Simulation summary

[EAM (force field)] Fe2CoPd3Ni2 (space group R3m, #160) (remark: without LO-TO splitting): highest optical phonon frequency at Γ = 281 cm-1